Computed values

When C12H12Cl6Cu2Zr in P21/m, monoclinic is calculated with r²SCAN+rVV10, the E_form is -0.4 eV atom⁻¹. When BaInBi in Pnma, orthorhombic is calculated with r²SCAN+rVV10, the occupation n_5p per Ba atom is 6.0, the normalized first moment of the occupied Ba 5p projected density of states about the VBM is -14.23 eV, the occupation n_5s per In atom is 1.6, the normalized first moment of the occupied In 5s projected density of states about the VBM is -4.66 eV, the occupation n_5p per In atom is 1.9 and the occupation n_6s per Bi atom is 1.7. We ran r²SCAN+rVV10 on C7H8Cu2N16 in P-1 and found that its occupation n_3d per Cu atom is 9.3, its normalized first moment of the occupied Cu 3d projected density of states about the VBM is -2.47 eV, its occupation n_2p per C atom is 2.8, its normalized first moment of the occupied C 2p projected density of states about the VBM is -5.83 eV, its occupation n_2p per N atom is 3.2 and its normalized first moment of the occupied N 2p projected density of states about the VBM is -5.29 eV. When Y2Pd2Pt4Si in I4/mmm, tetragonal is calculated with r2SCAN, the spectral width of the indefinite-permittivity range is 0.00 eV and the average imaginary part of the interband relative permittivity (800–2500 nm) is 30. When La2Ni2In3 in C2/m, monoclinic is calculated with r2SCAN, the occupation n_5d per La atom is 2.3, the band center ε_5d − EF of occupied La states is -1.98 eV, the occupation n_4f per La atom is 0.2, the band center ε_4f − EF of occupied La states is -1.34 eV, the occupation n_3d per Ni atom is 8.9 and the band center ε_3d − EF of occupied Ni states is -1.67 eV. When Ni5Cu in P-6m2, hexagonal is calculated with r2SCAN, the theoretical energy band gap is 0.0 eV. We ran r2SCAN on Sc2NbN3 in Pnma and found that its bare plasma frequency ωpl is 5.28 eV, its root-mean-square Fermi velocity is 6.73 ×10⁵ m/s, its product of electrical resistivity ρ and carrier mean free path λ is 12.4 ×10⁻¹⁶ Ω m², its minimum plasma frequency is 3.84 eV, its ħω_p (max) is 6.32 eV and its ρ × λ (best axis) is 9.24 ×10⁻¹⁶ Ω m². When Cs2Li2CdF6 in C2/m, monoclinic is calculated with r2SCAN, the r2SCAN gap without SOC is 5.94 eV. We ran r2SCAN on K3Li2HgF8 in P-3m1, trigonal and found that its E_form is -2.5 eV atom⁻¹. We ran r2SCAN on Ba2Ti7O16 in R-3, rhombohedral and found that its in-plane (ab) electron effective mass is 9.6 mₑ and its electron effective mass along c is 4.7 mₑ. We ran r²SCAN+U on NaNi(SO4)F in C2/c and found that its magnetic moment is 0.0 μB per atom. We ran r2SCAN on C14 W2Ni3Si and found that its elastic tensor component C11 is 492 GPa, its elastic tensor component C12 is 165 GPa, its elastic tensor component C13 is 183 GPa, its elastic tensor component C33 is 549 GPa and its elastic tensor component C44 is 152 GPa. When Ca13Y6F43 in R3, rhombohedral is calculated with r2SCAN, the in-plane (ab) electron effective mass is 1.9 mₑ and the electron effective mass along c is 2.2 mₑ. We ran r²SCAN+rVV10 on CsGaThS4 in P21/m, monoclinic and found that its theoretical minimum direct band gap with spin-orbit coupling is 2.77 eV. When LaPdBi in P63mc, hexagonal is calculated with r²SCAN+rVV10, the colour parameter L* is 79, the a* value is -3, the color parameter b* is 11 and the CIE 1976 a,b chroma is 11. When Ag3Te2 in Ibam, orthorhombic is calculated with HSE06, the theoretical band gap with SOC is 0.00 eV. We ran r2SCAN on V2SiO7 in P63/m and found that its occupation n_3d per V atom is 2.9, its normalized first moment of the occupied V 3d projected density of states about the VBM is -3.33 eV, its occupation n_3p per Si atom is 0.8, its normalized first moment of the occupied Si 3p projected density of states about the VBM is -5.12 eV, its occupation n_2p per O atom is 4.8 and its normalized first moment of the occupied O 2p projected density of states about the VBM is -2.45 eV. When BaZn2Ge2 in I4/mmm, tetragonal is calculated with r2SCAN, the occupation n_5p per Ba atom is 6.0, the band center ε_5p − EF of occupied Ba states is -13.40 eV, the occupation n_3d per Zn atom is 10, the band center ε_3d − EF of occupied Zn states is -7.35 eV, the occupation n_4s per Ge atom is 1.8 and the band center ε_4s − EF of occupied Ge states is -8.02 eV. We ran r2SCAN on Ru-99 Mossbauer data on SrRuIrAs2 in I-4m2, tetragonal and found that its isomer shift (IS) at the Ru site relative to Ru metal is -0.59 mm/s, its Ru quadrupole coupling constant is 0.05 mm/s, its electric field gradient Vzz at Ru is 0.67 ×10²¹ V/m² and its ηQ(Ru) is 0.00. We ran r2SCAN on ScPdSn2 in P4/mmm, tetragonal and found that its product of resistivity and electron mean free path along the least favourable axis is 12.5 ×10⁻¹⁶ Ω m². We ran r2SCAN on CoNiPdPt in I-4m2, tetragonal and found that its bare plasma frequency ωpl is 5.90 eV, its root-mean-square Fermi velocity is 4.88 ×10⁵ m/s, its product of electrical resistivity ρ and carrier mean free path λ is 9.26 ×10⁻¹⁶ Ω m², its minimum plasma frequency is 5.81 eV, its ħω_p (max) is 6.06 eV and its ρ × λ (best axis) is 9.21 ×10⁻¹⁶ Ω m². We ran r2SCAN on Rh5SnP in P4/mmm, tetragonal and found that its reflectance at a wavelength of 450 nm is 60 %, its reflectance at a wavelength of 550 nm is 59 %, its reflectance at a wavelength of 633 nm is 53 % and its reflectance at a wavelength of 650 nm is 53 %. When Cr2Fe3Rh4 in C2/m is calculated with r2SCAN, the on-site magnetic moment m_Cr is -2.92 μ_B. When ThCr2Si2-type NdCo2P2 is calculated with r2SCAN, the product of resistivity and electron mean free path along the least favourable axis is 17.0 ×10⁻¹⁶ Ω m² and the transport spin polarization is 33 %. We ran r2SCAN on Sr2Rh2Ge in Fdd2 and found that its E_form is -0.6 eV atom⁻¹. When CaLaPd2In4 in Amm2, orthorhombic is calculated with r2SCAN, the nearest-neighbour bond length d(Pd–In) is 2.76 Å, the nearest-neighbour bond length d(Ca–Pd) is 2.96 Å and the nearest-neighbour bond length d(La–Pd) is 2.96 Å. When ScZr4Ti in P-1, triclinic is calculated with r2SCAN, the occupation n_3d per Sc atom is 1.8, the band center ε_3d − EF of occupied Sc states is -1.07 eV, the occupation n_4d per Zr atom is 3.2, the band center ε_4d − EF of occupied Zr states is -1.34 eV, the occupation n_3d per Ti atom is 2.8 and the band center ε_3d − EF of occupied Ti states is -1.16 eV. We ran r²SCAN+rVV10 on SnTeSe in Pnma and found that its bare plasma frequency ωpl is 1.09 eV, its root-mean-square Fermi velocity is 3.55 ×10⁵ m/s, its product of electrical resistivity ρ and carrier mean free path λ is 165 ×10⁻¹⁶ Ω m², its minimum plasma frequency is 0.53 eV, its ħω_p (max) is 1.70 eV and its ρ × λ (best axis) is 74.0 ×10⁻¹⁶ Ω m². When CH4N8O4 in Pc, monoclinic is calculated with r²SCAN+rVV10, the electron effective mass is 5.90 mₑ. When Hf3Si in Pm-3n is calculated with r2SCAN, the ε2 at 0.5 eV excluding the intraband (Drude) term is 78, the ε2 at 0.75 eV excluding the intraband (Drude) term is 73, the ε2 at 1 eV excluding the intraband (Drude) term is 30, the ε2 at 1.25 eV excluding the intraband (Drude) term is 30, the ε2 at 1.5 eV excluding the intraband (Drude) term is 28 and the ε2 at 2 eV excluding the intraband (Drude) term is 21. We ran r2SCAN on Y2Ni4ZnSi3 in P-4m2, tetragonal and found that its spectral width of the indefinite-permittivity range is 0.00 eV and its average imaginary part of the interband relative permittivity (800–2500 nm) is 31. When CsBiFeCl6 in C2, monoclinic is calculated with HSE06, the theoretical energy band gap is 3.7 eV.